DFT results

According to optB86b-vdW, Mo2Rh12SnGe [I4/mmm] has a theoretical band-gap energy of 0.00 eV.
According to HSE06, the (010) surface of AcLaS4 [Cm] (10.3 Å film) has a theoretical band-gap energy of 2.91 eV.
According to r²SCAN, YPdZn4 [F-43m] has an a-axis length of 7.292 Å.
According to HSE06, neutral antisite Zn on the Ge sublattice (ZnGe) in Ru4Zn2SnGe [P4/mmm] (32-site supercell) has a density of states within about 0.4 eV of the Fermi energy of 0.798 states/eV per atom.